Simulation summary

With revPBE+D3, we obtain for a 2D sheet of In₂S₃ (indium sulphide) in R3̄m (1 layer thick) a conduction band minimum below the vacuum level of 5.5 eV.

With GGA-PBE, we obtain for the (0001) surface of hcp Ag in P63/mmc (9.6 Å film) a work function φ of 4.4 eV. In the lab, Ag (Fm-3m) shows a work function of 4.31 eV (zero-temperature intercept of linear fit in T).

With PBE+D3(BJ), we obtain for an ordered Ge₀.₅Si₀.₅O₂(100) slab in Pmn2₁ (5.5 Å thick) an ionization energy of 7.9 eV.

With r2SCAN meta-GGA, we obtain for ZnCd₂Hg₃Te₆ in P1 a mean separation ⟨d⟩ between cadmium and its 4 closest neighbors of 2.841 Å.

Calculations on Cs₂GeF₆ (cesium hexafluorogermanate) in P3̄m1 with GGA-PBEsol yield a ΔE_f of -2.8 eV/atom.

Calculations on zinc-blende cadmium selenide with GGA-PBEsol yield an a-axis lattice constant of 6.088 Å, a theoretical density of 5.632 g/cm³, an average distance from each atom to its closest neighbor of 2.636 Å and a mean separation ⟨d⟩ between selenium and its 4 closest neighbors of 2.636 Å. In experiments on it, a = 6.05 Å (β (cubic)) and the density is 5.74 g/cm³ (zincblende, 300 K).

Calculations on neutral Ge on the Te site (next to 3 Sc) in ScGe₂SbTe₅ in P3m1 (relative to the pure elements, supercell of 36 atoms) with rev-vdW-DF2 yield a defect formation enthalpy ΔH_f of 2.9 eV.

Calculations on a CrAlB₃(010) slab in Cm (7.3 Å thick) with GGA-PBEsol (remark: doubtful) yield an average distance from each atom to its closest neighbor of 1.896 Å, a geometric slab thickness excluding atomic radii of 6.302 Å and a shortest interatomic distance d_min of 1.652 Å.

With PET-OMat-S+D3(BJ) (machine-learned potential), we obtain for ScInGaN₃ in P3m1 a stiffness matrix element C44 of 90.72 GPa, a Poisson's ratio from the Hill-averaged bulk and shear moduli of 0.286, a longitudinal sound speed in the polycrystalline material of 6.911 km s⁻¹, a speed of sound (shear waves, polycrystal) of 3.781 km s⁻¹ and a Debye characteristic temperature from elastic data of 561.8 K.

With r2SCAN meta-GGA, we obtain for a substitutional Tl impurity at the Hg site (next to 4 Se) in Hg₂Zn₄Se₅Te in P3m1 (doped with 16.7% thallium) an a-axis lattice constant of 4.150 Å, a unit-cell edge length c of 20.98 Å, an average distance from the dopant site to its 4 nearest neighbors of 2.811 Å and an atomic volume change ΔΩ/Ω_0 of 0.985 %.

With GGA-PBEsol, we obtain for an ordered Hf₀.₅Ti₀.₅N(110) slab in P4/mmm (6.6 Å thick) an average distance from each atom to its closest neighbor of 2.119 Å, a geometric slab thickness excluding atomic radii of 4.527 Å and a shortest interatomic distance d_min of 1.996 Å.

Calculations on a VTaC₂(110) slab in P4/mmm (10.9 Å thick) with GGA-PBE yield a specific surface energy of 1.4 J m⁻².

With optB88-vdW, we obtain for a L12 Pt₃Zn(111) slab (4.5 Å thick) a density of states within about 0.2 eV of the Fermi energy of 0.963 states/eV per atom.

Calculations on ordered MgS₀.₈₇₅Se₀.₁₂₅ in P3m1 with GGA-PBEsol yield an a-axis lattice constant of 4.033 Å and a unit-cell edge length c of 26.08 Å.

With GGA-PBE, we obtain for the (110) surface of AuIn2 in Fm-3m (11.5 Å film) (remark: doubtful: it includes the strain energy of another functional's geometry) a specific surface energy of 0.5 J m⁻².

With rSCAN, we obtain for a substitutional Ga impurity at the Ge site in Sn₃SiGe₂C₆ in Cm (1/6 substitution) (remark: doubtful: it includes the strain energy of another functional's geometry) a substitutional energy of 0.5 eV.

Calculations on a substitutional C impurity at the N site (site 2 of 6) in TaVN₂ in Cm (doped with 16.7% carbon) with r2SCAN meta-GGA yield an a-axis lattice constant of 10.18 Å, a cell parameter along the b axis of 5.631 Å, a unit-cell edge length c of 5.094 Å, an average distance from the dopant site to its 5 nearest neighbors of 2.086 Å and an atomic volume change ΔΩ/Ω_0 of 0.800 %.

With PET-MAD-S 1.6 (machine-learned potential), we obtain for Ge₃C in P3m1 a G_Hill of 59.06 GPa, a Hill-averaged Young's modulus of 146.5 GPa, a stiffness matrix element C11 of 163.2 GPa, a stiffness matrix element C12 of 49.37 GPa, a stiffness matrix element C13 of 49.02 GPa and a stiffness matrix element C33 of 237.1 GPa.

Calculations on ordered In₀.₅Ga₁.₅O₃ in R3 with GGA-PBEsol yield a V/N of 10 A^3/atom.

Calculations on BaSrTiSnO₆ in I4̄ with GGA-PBEsol (remark: doubtful) yield a reciprocal of the direction-averaged inverse hole effective mass of 1.196 m0.

With GGA-PBEsol, we obtain for In4PAs3 in Pmm2 a V/N of 28 A^3/atom.

Calculations on a CoFe(100) slab in Cmmm (9.7 Å thick) with LDA (VWN) (remark: doubtful) yield a net spin moment of 2.2 μ_B/atom.

Calculations on a trirutile-type magnesium tantalate(100) slab (4.7 Å thick) with HSE06@PBE yield a conduction band minimum below the vacuum level of 4.0 eV.

Calculations on a 2D sheet of C (carbon) in R3̄m (1 layer thick) with rVV10 yield a cleavage energy E_cl of 0.4 J m⁻².

With B3LYP, we obtain for a neutral Sn vacancy defect in ordered Sn₀.₁₂₅Si₀.₈₇₅ in R3 (simulation box of 32 atoms) a computed E_gap (HOMO-LUMO) of 0.000 eV and a largest local spin magnetic moment μ_spin of 0.000 Bohr magnetons.

Calculations on a neutral Sb-on-Ga antisite in zinc-blende GaSb in F-43m (32-atom cell) with PBEsol+D3(BJ) (remark: doubtful) yield a total spin magnetic moment of the cell of 0.500 Bohr magnetons and a largest local spin magnetic moment μ_spin of 0.081 Bohr magnetons.

Calculations on a neutral Sn vacancy defect in ordered Sn₀.₂₅Ge₀.₇₅ in P6₃mc (supercell size: 32 atoms, chemical potential limit: Sn-rich) with r2SCAN meta-GGA (remark: doubtful: it includes the strain energy of another functional's geometry) yield a defect formation enthalpy ΔH_f of 2.5 eV.

Calculations on a neutral Ru-on-Cu antisite in RuCuAl4 in P4/mmm (24-atom cell, from the pure elements) with GGA-PBE yield a defect formation enthalpy ΔH_f of -1.5 eV.

Calculations on TaSiC₂ in P3m1 with GGA-PBEsol yield an a-axis lattice constant of 3.202 Å and a unit-cell edge length c of 21.86 Å.

With GGA-PBEsol, we obtain for Si substituting for In (site 2 of 2) in In2GaAlN4 in I-4 (1 in 8) an a-axis lattice constant of 4.694 Å, a unit-cell edge length c of 9.209 Å, an average distance from the dopant site to its 4 nearest neighbors of 1.815 Å and an atomic volume change ΔΩ/Ω_0 of -2.350 %.

Calculations on an ordered Mg₀.₆Zn₀.₄O(100) slab in C2/m (12.9 Å thick) with SevenNet-0 (machine-learned potential) yield a specific surface energy of 2.2 J m⁻².

Calculations on BaMg₂Zn₂Si₃ in P4̄m2 with GGA-PBEsol yield an a-axis lattice constant of 4.453 Å and a unit-cell edge length c of 8.159 Å.